Calculated properties

With transition-state theory on HSE06-D3(BJ)//r2SCAN+rVV10, we obtain for the reaction C2H5* → H* + C2H4(g) (β-hydride elimination; the group's β H atom goes to a surface P atom that is bonded to its site) at two bonded surface atoms (In-C2H5 and bare P) on otherwise bare InP(110) (1.47 nm² slab cell) (remark: not checked against measurements; the reference surface relaxed to a lower form) a decadic logarithm of the kinetic constant for passing over the barrier, k in s⁻¹, at 400 °C of 5.5, a decadic logarithm of the kinetic constant for passing over the barrier, k in s⁻¹, at 550 °C of 6.8 and a decadic logarithm of the kinetic constant for passing over the barrier, k in s⁻¹, at 700 °C of 7.8.
With transition-state theory on r2SCAN+rVV10, we obtain for the etch step *MoO2 + *O → MoO3(g) (the Mo is an adatom, and takes O from the terrace) on Mo(110) with 3.6×10¹⁴ O/cm² on its terrace (lateral cell area of 1.12 nm²) (remark: not checked against measurements; a lower path may exist; the products lie above the transition state) a decimal logarithm of the rate constant for surmounting the barrier (s⁻¹) at T = 25 °C of -10.2, a decimal logarithm of the rate constant for surmounting the barrier (s⁻¹) at T = 250 °C of -0.1 and a decimal logarithm of the rate constant for surmounting the barrier (s⁻¹) at T = 600 °C of 5.2.
Calculations on the reaction O-SiMe3* + NH3 → O-H* + SiMe3(NH2) (inhibitor's displacement; following O-H* + SiMe3(NMe2) → O-SiMe3* + HNMe2; the grafted Si is bonded to one O of the surface) on hydroxylated (101) surface of α-cristobalite SiO2, 4.9 OH nm⁻², all single silanols (1.63 nm² slab cell) with transition-state theory on HSE06-D3(BJ)//r2SCAN+rVV10 (remark: not checked against measurements; a higher saddle may lie on the way) yield a lg(k/s⁻¹), adsorbed state → TS, at 300 °C of -4.5 and a lg(k/s⁻¹), adsorbed state → TS, at 400 °C of -2.1.
Calculations on the reaction SiH3CH3(g) → SiH2CH3* + H* (dissociative adsorption) at two neighbouring atoms of a step's edge (bare Si and bare Si) on Si(001)-(2×1):H surface with SB steps of the nonrebonded type, bare only at the reaction site (4.73 nm² slab cell) with transition-state theory on rev-vdW-DF2//r2SCAN+rVV10 (remark: r2SCAN+rVV10 missed its lab check on barriers; a spin crossing wasn't calculated) yield a lg(k/s⁻¹), adsorbed state → TS, at 800 °C of 11.7 and a lg(k/s⁻¹), adsorbed state → TS, at 1000 °C of 11.8.